Q: What does DFT-PBE give for SiGe (P63/mmc)?
A: The formation energy is 0.3 eV per atom.